The (001) surface of ZrSb [Cmcm] (ending in Sb over Zr) was studied in r2SCAN, where its out-of-plane displacement of outer antimony atoms (positive away from the slab centre) equals 0.04 Å.